Calculations on a Si dangling bond (backed by two Si and one Ge, a model of the Pb1 centre) near the interface of SiO₂/Si₀.₇₅Ge₀.₂₅(001) strained to Si (1.0 Å into the Si0.75Ge0.25 from interface 1, total charge 0, reaction: Si• + HCl → Si-Cl + H) with HSE06 (remark: one path at one site in one model; not checked against measurements) yield an energy of the initial state relative to the neutral dangling bond alone and HCl in the gas of 0.23 eV, an energy of the final state relative to the neutral dangling bond alone and HCl in the gas of 1.52 eV and a reaction energy from separated reactants to separated products of 1.50 eV.
With rev-vdW-DF2//r2SCAN+rVV10, we obtain for the etch step *CuF + *F → CuF2(g) (the Cu is an adatom, and takes F from the terrace) on F-covered Cu(111) (4.6 F atoms per nm² on the terrace) (surface area of 0.88 nm² per cell) (remark: not checked against measurements) an activation barrier (from the start of the path) of 0.18 eV and a reverse barrier (from the adsorbed products) of 0.63 eV.
With a collision-limit estimate on PBE0-D3(BJ), we obtain for the gas-phase reaction SiF2Cl2 → SiFCl2 + F (remark: not checked against measurements) a log10 of an upper bound on the high-pressure rate constant in s⁻¹ (200 °C) of -51.5, a log10 of an upper bound on the high-pressure rate constant in s⁻¹ (300 °C) of -39.4 and a log10 of an upper bound on the high-pressure rate constant in s⁻¹ (400 °C) of -30.9.
Calculations on a Ga atom (neighbours O at 1.86, 1.86 and 1.86 Å; H at 1.54 Å; nearest metal Zn at 3.16 Å; 1.54 Å from the defect) at an O vacancy holding two H (charge 0; as two H on metals; the missing O was bonded to 2 In, 1 Ga and 1 Zn; nearest metals Zn at 2.0 Å, Ga at 2.4 Å, In at 2.5 Å, In at 2.5 Å and Ga at 3.3 Å) in low-density a-InGaZnO₄ (ρ = 4.75 g/cm³) with HSE06 ΔSCF on r2SCAN geometries (remark: not checked against measurements; a learned potential made the glass) yield a core-level Ga 2p binding-energy shift (relative to its element's mean in the defect-free film) of -0.25 eV.
Calculations on the ligand transfer F* + Hhfac → hfac* + HF, which hands hfac to a top Hf atom (originally bonded to 6 F) on amorphous HfOF2 (1.39 nm² cell) with ωB97M-V//r2SCAN+rVV10 (remark: r2SCAN+rVV10 missed its lab check on barriers; a higher saddle may lie on the way; one site of one small amorphous model; the barrier may be largely the molecule's release from another site) yield an activation barrier (from the adsorbed state) of 1.45 eV, a transition-state energy (relative to the separated reactants) of -0.36 eV, a reverse barrier (from the adsorbed products) of 0.30 eV and an overall barrier (largest rise from any state to a later one, desorption included) of 1.67 eV.
Calculations on ruthenium vacancy defect in the amorphous phase of Ru₅₀Zr₅₀ (averaged over the different sites) with PBEsol on r2SCAN geometries (remark: not checked against measurements; a learned potential made the glass; sites were chosen for an easy hop of the host's atom) yield a formation energy (against bulk Ru) of 0.95 eV.
Calculations on gaseous Mo(PMe3)⁻ (sextet, anion of: (trimethylphosphine)molybdenum) with B2GP-PLYP-D3(BJ)//ωB97X-D3(BJ) (remark: the quartet is spin-contaminated, so the true gap may differ much; spin-contaminated; an electronic state is unsure) yield an electronic energy of the quartet relative to the sextet of 0.13 eV.
Calculations on an O atom (bonded to 2 In and 2 Zn; to 2 In and 3 Zn without the defect; 3.06 Å from the defect) at interstitial H (charge -1; as a hydroxyl; nearest metals Zn at 2.6 Å, In at 2.6 Å, Zn at 3.0 Å, In at 3.0 Å and In at 3.2 Å) in amorphous In-Ga-Zn oxide (In:Ga:Zn = 5:1:3) with r2SCAN (remark: such values missed their lab check; a learned potential made the glass; it may ionize in a larger cell; metals trap two of the electrons, and in HSE06 such forms are almost never as stable as charge +1; includes a lasting rearrangement of the glass) yield a quadrupole coupling C_Q of ¹⁷O of -1.73 MHz and a field-gradient asymmetry η of 0.37.
Calculations on the reaction SiBr4* → SiBr3* + Br* on Si-terminated hexagonal MoSi2(10-11) with r2SCAN+rVV10//rev-vdW-DF2 (remark: the same calculation in rev-vdW-DF2 missed its lab check; the surface itself rearranges) yield an activation barrier from the adsorbed reactant of 0.68 eV and an energy of the transition state relative to the gas-phase reactant of 0.13 eV.
Calculations on the reaction C3H9Si* + H2 → C3H10Si + H* at a full inhibitor layer of (dimethylamino)trimethylsilane (bound by SiMe3(NMe2) + H* → SiC3H9* + C2H7N; 2.8 per nm²) on amorphous SiO₂ surface bearing 4.1 OH groups per nm² (in-plane cell area 1.45 nm², pressure of the gas 10 Pa) with transition-state theory on optB88-vdW//r2SCAN+rVV10 (remark: r2SCAN+rVV10 missed its lab check on layers' densities and losses; one patch of a glass that a learned potential made; the slab has a lower form) yield a Arrhenius activation energy of the reaction from the adsorbed state (250 °C) of 2.45 eV, a log10 of the rate constant of the reaction from the adsorbed state in s⁻¹ (250 °C) of -14.6, a log10 of the reverse rate constant in s⁻¹ (250 °C) of -3.0, a log10 of the rate constant of desorption of the gaseous product in s⁻¹ (250 °C) of 11.6 and a log10 of the reaction probability per collision (250 °C) of -26.2.
Calculations on an O atom (bonded to 2 In and 2 Zn; 3.64 Å from the defect) at interstitial H (charge +1; as a hydroxyl; nearest metals Zn at 2.4 Å, Zn at 2.5 Å, Ga at 2.6 Å, In at 2.7 Å and In at 2.8 Å) in amorphous In-Ga-Zn oxide (In:Ga:Zn = 4:2:3) with r2SCAN (remark: not checked against measurements; a learned potential made the glass; without the cell's charged background, about 0.2 eV higher per unit of positive charge; with the core hole its sign may differ) yield an initial-state O 1s binding-energy shift (relative to its element's mean in the defect-free film) of 0.04 eV and an initial-state O 1s binding-energy shift (relative to the same atom without the defect) of 0.09 eV.
With r2SCAN+rVV10, we obtain for NO on amorphous Al₂O₃ with 7.2 OH/nm² (0.90 intact molecules per nm²) (remark: one small patch, and a learned potential made the glass; the surface is metastable, as it has a lower form) a net Bader charge on the adsorbate of -0.04 e, a vacuum level shift on adsorption of -0.19 eV and a magnitude of the adsorbate's Hirshfeld spin moment of 0.93 μB.